Simulation summary

| formula | symmetry | case | functional | remark | result |
|---|---|---|---|---|---|
| otherwise bare NiSi(010) slab (Pnma, with b the smallest lattice parameter) carrying 0.9 I adatoms per nm² | - | A = 1.13 nm² per surface cell | r2SCAN+rVV10 | the starting surface has a lower form | mean QTAIM (Bader) atomic charge in the starting surface, surface Si subsequently bonded to 1 added I 0.27 e; ⟨q_Bader⟩ after modification, surface Si coordinated by 1 added I 0.59 e; mean bond length before surface modification of the Si–Ni and Si–Si backbonds that stay unbroken (surface Si that binds 1 of the added I atoms) 2.349 angstrom; post-modification mean length of intact back-bonds to Ni and Si at surface Si sites with 1 added I 2.391 angstrom |
| Ir | Fm-3m | decohesion at a (111) layer of interstitial hydrogen atoms, H coverage 3.91 atoms nm⁻² or 1 per 4 primitive 1×1 cells, no net cell charge, cleavage through a 2.22 Å interlayer gap | RPBE on rescaled r2SCAN geometries | not checked against measurements | W_sep(with H) − W_sep(pure) per H atom for rigid cleavage -1.26 eV; ideal cleavage strength (rigid separation, estimated at the opening where the r2SCAN stress peaks) 32.0 GPa; relative shift of the maximum traction from the pure-crystal value, estimated at the opening of maximum traction in r2SCAN -14.3 % |
| Ca5Pt3 | I4/mcm | at the r2SCAN equilibrium geometry | r2SCAN with spin–orbit coupling + Boltzmann transport with a constant mean free path | not checked against measurements | transverse orbital magnetoresistance Δρ/ρ at Bλ = 100 T nm (averaged over three axes) 2.1 %; transverse orbital magnetoresistance Δρ/ρ at Bλ = 1000 T nm (averaged over three axes) 80 %; longitudinal orbital MR (three-axis average, field × mean free path = 100 T nm) 0.84 %; longitudinal orbital MR (three-axis average, field × mean free path = 1000 T nm) 24 % |
| molecule of O2 occupying an interstice in an amorphous oxide of Ga and Zn in the atomic ratio 1:1 | - | cavity-adjacent position occupied in the 0 charge state by spin-triplet O2, with a 2.39 Å Zn–O bond and the second O uncoordinated by metal | DFT-r2SCAN | a learned potential made the glass; not checked against measurements, and a related check on crystals missed; one site in one model | effective U parameter (correlation energy) -0.15 eV |
| superlattice of alternating (110) layers of perovskite SrTiO3 and BaZrO3 | - | 2 and 2 cation planes in turn, stress-free, space group P2, pseudocubic axes a ≤ b, single domain at 0 K and fixed strain | r2SCAN+rVV10 with PBEsol's Born charges and ε∞ | this method missed its lab check; the cell is polar, so this may be a frozen ferroelectric's response; its symmetry isn't settled; omits the quantum motion that keeps real SrTiO3 non-polar | mean zero-frequency dielectric permittivity ε(0) 60.1; zero-frequency relative permittivity along the layer normal 59.9; εa(0) 72.7; zero-frequency dielectric constant for E ∥ b 75.6; static permittivity εc 32.1 |
| NiAl | Pm-3m | substitutional W on the Al sublattice at an anti-phase boundary on (110), 1/2[1-11] shift, after a sideways translation away from the ideal geometry | DFT-r2SCAN | - | QTAIM charge of W in the site adjacent to the fault plane -0.02 e; dNN(W), site closest to fault plane 2.468 angstrom; Q_Bader(W), far from the fault 0.40 e; shortest interatomic distance to W at a site far from the fault 2.481 angstrom; relaxation volume Ω_rel in the bulk-like region distant from the fault 5.0 Å³ |
| Ru(0001), with a quarter layer of O in hcp hollows (2×2) versus amorphous SiO2 with 4.1 OH per nm² | - | initial uptake of bis(cyclopentadienyl)ruthenium with no inhibitor, precursor at 10 Pa | transition-state theory on optB88-vdW//r2SCAN+rVV10 (no better than guessing on published processes) | r2SCAN+rVV10 missed its lab check on sticking probabilities; first steps on ideal surfaces, not a film's selectivity; one patch of a glass that a learned potential made; the slab has a lower form; this approach missed its lab check on selectivity; uptake on O-covered Ru may be too high | log10 of the uptake rate on O-covered Ru over that on SiO2 (150 °C) 14.4; log10 of the uptake rate on O-covered Ru over that on SiO2 (250 °C) 11.6; log10 of the uptake rate on O-covered Ru over that on SiO2 (350 °C) 9.6 |
| gas-phase ion-pair formation e⁻ + SiH3(NEt2) → SiH2(NEt2)⁺ + H⁻ + e⁻ | - | - | r2SCAN-D4//ωB97X-D3(BJ) | not checked against measurements | minimum energy thermochemically required for the reaction at 0 K 9.12 eV |
| gas-phase reaction HfCp2Cl2 + cyclo[NHSiH2NHSiH2] → Hf(cyclo[NSiH2NHSiH2])CpCl2 + CpH | - | second reactant: a molecular model of a silazane ring of two Si; surface modeled: silicon nitride | transition-state theory with Eckart tunneling on ωB97M-V//ωB97X-D3(BJ) | not checked against measurements; a structure keeps a stray imaginary mode | log10 of the ratio of reaction rate to collision rate at 100 °C in the high-pressure limit -22.6; log10 of the ratio of reaction rate to collision rate at 200 °C in the high-pressure limit -19.2; log10 of the ratio of reaction rate to collision rate at 300 °C in the high-pressure limit -16.9; log10 of the ratio of reaction rate to collision rate at 400 °C in the high-pressure limit -15.3 |
| H-passivated Si0.5Ge0.5(100)-2×1 surface with one H atom per dimer atom | - | band of the Ge-H stretch of GeH bonded to three Si (one mode per cell) at the reacting site before the step Si-H* + MoO2Cl2 → Si-MoO2Cl* + HCl, A_cell = 1.2 nm² | rev-vdW-DF2 | not checked against measurements; one random arrangement of the alloy | per-cell infrared absorption intensity for light polarized normal to the surface 31 km/mol |
| amorphous In-Ga oxide (In:Ga = 2:1) | - | 15 O atoms (those within 4 Å of the defect) at an O vacancy holding two H (charge 0; as two H on metals; the missing O was bonded to 3 In and 1 Ga; nearest metals Ga at 1.9 Å, In at 2.2 Å, In at 2.3 Å, In at 2.5 Å and In at 3.4 Å) | DFT-r2SCAN | not checked against measurements; a learned potential made the glass | average initial-state O 1s core-level binding energy shift relative to the same atoms in the defect-free structure 0.04 eV |
| reaction SbH2(SiH3)(g) + e⁻ → SbH2(g) + SiH3⁺(g) + 2e⁻ | - | - | ωB97M-V//ωB97X-D3(BJ) | not checked against measurements | minimum energy thermochemically required for the reaction at 0 K 10.44 eV |